{"formula": "oxidative addition CuCl(g) + GeH4(g) → CuH(GeH3)Cl(g)", "xc": "ωB97M-V//ωB97X-D3(BJ)", "remark": "this method missed its lab check on transition metals' reaction enthalpies; a species has a lower, rearranged form; a species is a high-lying triplet, not what would really form", "enthalpy of reaction at 298 K [kJ mol⁻¹]": 185.6, "ΔG_rxn (100 °C, 1 bar) [kJ mol⁻¹]": 217.7, "ΔG_rxn (200 °C, 1 bar) [kJ mol⁻¹]": 226.6, "ΔG_rxn (300 °C, 1 bar) [kJ mol⁻¹]": 235.3, "ΔG_rxn (400 °C, 1 bar) [kJ mol⁻¹]": 243.8}
{"formula": "interstitial Cl in amorphous In-Ga-Zn oxide (In:Ga:Zn = 4:2:3)", "case": "at a site where it rests at charge -1 as a chloride ion, with Cl bonded to Zn at 2.62 Å, In at 2.71 Å, Zn at 2.78 Å, In at 2.82 Å, In at 2.82 Å, Fermi level at the conduction band minimum, against ½Cl2", "xc": "HSE06 (relaxed in HSE06)", "remark": "a learned potential made the glass; not checked against measurements; one site in one model; includes a lasting rearrangement of the glass", "formation energy in charge state -1 [eV]": -1.39}
{"formula": "product complex of the gas-phase ligand exchange Ru(C2H5)Cp(CO)2 + TiCl4 → RuCpCl(CO)2 + Ti(C2H5)Cl3", "case": "singlet", "xc": "PW6B95-D3(BJ)//ωB97X-D3(BJ)", "remark": "not checked against measurements", "relative enthalpy at 298 K (vs. separated reactants) [kJ mol⁻¹]": 7.2}
{"formula": "hexagonal yttrium", "sg": "No. 194", "case": "mode I cleavage on (10-11), cut between atomic planes 2.32 Å apart", "xc": "r²SCAN", "remark": "a lower, probably false magnetic state was set aside", "surface broken bond density D_b [per nm²]": 29.1, "P-wave modulus perpendicular to the plane [GPa]": 73}
{"formula": "monoclinic zirconia", "sg": "No. 14", "case": "Hf–N defect pair (HfZr–NO), charge +2, spin 1/2, on the O site with 3 Zr at a mean 2.09 Å, about C1 symmetry, nucleus: N with 1 O at 1.38 Å, 1 Zr at 2.16 Å and 1 Hf at 2.24 Å, part of the defect and with the most spin", "xc": "HSE", "a_iso(¹⁴N) [MHz]": 32.8, "dipolar hyperfine coupling T of ¹⁴N (A∥ = A_iso + 2T) [MHz]": 39.8, "¹⁴N quadrupole coupling constant e²qQ/h [MHz]": -6.81, "η_Q": 0.52, "net spin within the atom's Voronoi cell [electrons]": 0.775, "spin-up minus spin-down s occupation in the atom's PAW sphere [electrons]": 0.021}
{"formula": "cubic AlMo3", "sg": "No. 223", "case": "He hopping between interstitial positions", "xc": "PBEsol + harmonic transition-state theory on rescaled r²SCAN geometries and vibrations", "remark": "not checked against measurements; most of the impurity would be trapped at vacancies, so a measured diffusivity would be lower", "log₁₀[D(100 °C)/(m² s⁻¹)]": -9.8, "log₁₀[D(400 °C)/(m² s⁻¹)]": -8.4, "log₁₀[D(800 °C)/(m² s⁻¹)]": -7.8, "activation energy for diffusion from the Arrhenius slope at 400 °C [eV]": 0.23, "log10 of the diffusion pre-exponential factor D_0 (m²/s) at 400 °C": -6.6}
{"formula": "gaseous Co(vtms)(CO)2(NO)", "case": "name: dicarbonyl(nitrosyl)(vinyltrimethylsilane)cobalt", "xc": "binary-encounter-Bethe (BEB) theory on G0W0 levels//ωB97X-D3(BJ)", "remark": "not checked against measurements; spin-contaminated", "Maxwellian electron-impact ionization rate coefficient at T_e = 2 eV [m³/s]": 8.4e-16, "Maxwellian electron-impact ionization rate coefficient at T_e = 3 eV [m³/s]": 6e-15, "Maxwellian electron-impact ionization rate coefficient at T_e = 5 eV [m³/s]": 3.8e-14, "Maxwellian electron-impact ionization rate coefficient at T_e = 10 eV [m³/s]": 2e-13}
{"formula": "clean InAs(111)B(2×2) slab", "case": "reaction GaCl3(g) → GaCl2* + Cl* (dissociative adsorption) at two atoms of one trimer (bare As and bare As), 1.92 nm² cell", "xc": "r²SCAN+rVV10", "zero-point vibrational contribution to the activation energy out of the adsorbed precursor state [eV]": -0.02, "zero-point energy correction to the transition-state energy relative to the separated reactants [eV]": -0.01, "change in the pre-reaction adsorption energy on including ZPE [eV]": 0.02, "zero-point energy correction to the reaction energy from the separated reactants to the product [eV]": 0.01}
{"formula": "Ga-N bond breaking by HF(aq) in GaN modeled as a GaCl2(H2O)-NH2 cluster", "case": "3 further explicit waters, etchant at 1 mol/L, a path on which the metal first binds the new group", "xc": "ωB97M-V/SMD//B3LYP-D4", "remark": "this method missed its lab check; includes the metal's uptake of water; the metal may hold too few waters", "G(intermediate) − G(separated reactants) at 25 °C (bond intact, new non-aqua ligand on the metal) [kJ mol⁻¹]": -1.6, "Gibbs free energy of TS2 (Ga–N bond cleavage with H transfer) relative to the separated reactants at 25 °C [kJ mol⁻¹]": 40.2}
{"formula": "GaSb (F-43m) with Mg on 3.12% of the Ga sites (5.5×10²⁰ cm⁻³)", "case": "periodic array of neutral dopants, at the undoped r2SCAN+rVV10 lattice, no spin-orbit coupling", "xc": "TASK on r²SCAN geometries", "remark": "the same calculation in HSE06 missed its lab check", "increase in the optical absorption threshold energy [eV]": 0.525, "hole optical effective mass [m_0]": 0.319, "bare plasma energy [eV]": 1.54}
{"formula": "2H-MoS2 (P63/mmc) with a substitutional N_S density of 5.8×10²⁰ cm⁻³ (1.56% of the S sublattice)", "case": "bulk layered crystal, periodic array of neutral dopants, at the undoped r2SCAN+rVV10 lattice", "xc": "r²SCAN on r²SCAN+rVV10 geometries", "remark": "the same calculation in HSE06 missed its lab check", "relative SOC shift of the hole optical mass in the pristine crystal under equivalent rigid-band hole doping [%]": 0.0}
{"formula": "bare monoclinic HfO2(-111)", "case": "Br atom (in Br3Si; bonded to Si) of reacted SiBr4 (split into Br3Si (on Hf and O) and Br (on Hf)), coverage 0.76 per nm²", "xc": "r²SCAN ΔSCF on r²SCAN+rVV10 geometries", "remark": "its lab check passed, but had no case like this; other products may be lower", "Br 3d5/2 core ionization energy (relative to the vacuum level of the surface with no adsorbate, calibrated using one experimental peak) [eV]": 75.92}
{"formula": "borosilicate glass with four B to 15 Si (modelled as Si30B8O72)", "case": "one N2 molecule", "xc": "transition-state theory on rev-vdW-DF2 on r²SCAN+rVV10 geometries", "remark": "not checked against measurements; the glass is a bond-switching model; uncertain by an order of magnitude or more; a real film may be far more permeable", "5-cell median of log₁₀ permeability at 200 °C in the dilute limit, with permeability in mol·m/(m²·s·Pa)": -24.3, "5-cell median of log₁₀ permeability at 400 °C in the dilute limit, with permeability in mol·m/(m²·s·Pa)": -21.3, "5-cell median of log₁₀ permeability at 900 °C in the dilute limit, with permeability in mol·m/(m²·s·Pa)": -18.1}
{"formula": "additional Cl atom in a-TaC", "case": "in one cell, at the most stable site, with nearby atoms Ta 2.57, Ta 2.62, Ta 2.73, C 2.79, Ta 2.81, C 2.85, C 2.89, C 2.94, Ta 3.15 Å away, without zero-point energy", "xc": "PBEsol on rescaled r²SCAN geometries", "remark": "not checked against measurements; the glass itself settled at a site, which makes this unsure; a cell of the glass isn't fully settled; a most stable site has a host atom moved to another place, and a lower one may have been missed; a learned potential made the glass", "incorporation energy per atom at the most stable site (Cl2 gas reference) [eV]": -1.64}
{"formula": "otherwise H-covered 3C-SiC(001)-2×1", "case": "reaction SiHCl(g) → SiHCl* (addition to dangling bonds; one Si atom bonds to the bare site) at a bare Si atom, a neighbouring Si bears H, 1.52 nm² cell", "xc": "HSE06-D3(BJ)//r²SCAN+rVV10", "remark": "not checked against measurements", "energy of the product relative to the separated reactants [eV]": -2.59}
{"formula": "NH3-mediated Si–Ge bond hydrolysis in SiH(OH)2–GeH3 (SiGe cluster model) in water", "case": "3 further explicit waters, etchant at 1 mol/L, associative path", "xc": "ωB97M-V/C-PCM//B3LYP-D4", "remark": "this method missed its lab check; the change with temperature is unreliable; ωB97M-V's barriers for Ge and SiGe are far above those from measured etch rates", "log10 k (Eyring, per bond, k in s⁻¹, 80 °C, 1 M etchant)": 3.4}
{"formula": "amorphous Ga-Zn-O with Ga:Zn = 1:1", "case": "O atom (bonded to 3 Ga and 1 Zn; 3.33 Å from the defect) at an O vacancy holding one H (charge -1; as H on metal; the missing O was bonded to 1 Ga and 3 Zn; nearest metals Zn at 1.7 Å, Ga at 1.7 Å, Zn at 1.8 Å, Zn at 2.1 Å and Zn at 3.7 Å)", "xc": "HSE06 on r²SCAN geometries", "remark": "such values missed their lab check; a learned potential made the glass; it may ionize in a larger cell; metals trap two of the electrons", "¹⁷O NMR quadrupolar coupling parameter C_Q [MHz]": -3.12}
{"formula": "TiN thermal ALD with alternating TiCl4 and N2H4 pulses, TiCl4 first, on TiN(100) with mixed N–Ti termination", "case": "doses: 10 Pa for 2 s then 100 Pa for 10 s, with 5 s purges", "xc": "a mean-field microkinetic model on optB88-vdW//rev-vdW-DF2 (worse than guessing on published processes)", "remark": "this model missed its lab check; the model lacks some of a nitride's states, so a lack of growth may be false; no growth of TiN; that may be false, as this functional puts deposition too far uphill", "net N gain per ALD cycle at a substrate temperature of 100 °C [atoms/nm²]": 0.00, "net Ti gain per ALD cycle at a substrate temperature of 100 °C [atoms/nm²]": 0.00, "net N gain per ALD cycle at a substrate temperature of 200 °C [atoms/nm²]": 0.00, "net Ti gain per ALD cycle at a substrate temperature of 200 °C [atoms/nm²]": 0.00, "net N gain per ALD cycle at a substrate temperature of 300 °C [atoms/nm²]": 0.00, "net Ti gain per ALD cycle at a substrate temperature of 300 °C [atoms/nm²]": 0.00}
{"formula": "rhombohedral lanthanum aluminate", "case": "N–vacancy defect pair (NO–VAl), in its lowest form at each charge", "xc": "DD-r²SCAN", "remark": "not checked against measurements", "(2+/+) charge transition level above the VBM [eV]": 2.02}
{"formula": "reaction Co(Me-amd)2* → Co(CH3NC(CH3)NCH2)(Me-amd)* + H* on Co/Si-terminated CoSi(100) precovered with 20.5 Co per nm²", "case": "1.56 nm² cell, Me-amd: N,N'-dimethylacetamidinate", "xc": "RPBE//rev-vdW-DF2", "remark": "may include the slab's own magnetism", "E_a from the adsorbed reactant [eV]": 1.07, "E_TS relative to the gas-phase reactant [eV]": -1.60}
{"formula": "interstitial H near the interface of amorphous SiO2 on β-Ga2O3(-201)", "case": "5.2 Å into the β-Ga2O3 from interface 2, bonded to 1 O at charge +1, bonded to 2 Ga at charge -1, Fermi level at the VBM of β-Ga2O3, against H2 molecules", "xc": "HSE", "remark": "one site in one model; its depth differs with its charge; not checked against measurements", "defect formation energy in charge state +1 [eV]": -2.83}
{"formula": "CH3 adsorbed on Ru(0001) with a precoverage of 2.9 PF3 nm⁻²", "case": "1.02 nm² cell", "xc": "r²SCAN+rVV10//rev-vdW-DF2", "remark": "the same calculation in rev-vdW-DF2 missed its lab check on clean surfaces", "adsorption energy E_ads (negative = bound) [eV]": -2.46, "coverage-induced change in adsorption energy from the clean surface (positive if weaker) [eV]": 0.00}
{"formula": "short-circuited Mo(110)/HfO2(001)/Mo(110) capacitor with a polar Pca2_1 film", "case": "8 cation planes thick, bcc Mo strained to fit the film, abrupt single-domain model, polarization counted from cubic fluorite, with 1/2 O added for each outermost cation at its top interface, at the top electrode", "xc": "PBEsol on r²SCAN+rVV10 geometries", "remark": "the same calculation in r2SCAN+rVV10 missed its lab check; includes any change in the interface's bonding", "Φ_n(P away from electrode) − Φ_n(P toward electrode) [eV]": 0.07}
{"formula": "reaction CoH(PF3)4(g) + Si2Cl6(g) + 5/2 H2(g) → CoSi2(s) + 4 PF3(g) + 6 HCl(g)", "xc": "r²SCAN+rVV10//rev-vdW-DF2", "remark": "this method missed its lab check, putting depositions too far uphill", "electronic contribution to the reaction energy [eV]": 6.14, "free energy of reaction, ΔG_r, at 200 °C and a partial pressure of 1 bar for each gas [eV]": 1.78, "free energy of reaction, ΔG_r, at 300 °C and a partial pressure of 1 bar for each gas [eV]": 0.94, "free energy of reaction, ΔG_r, at 400 °C and a partial pressure of 1 bar for each gas [eV]": 0.12}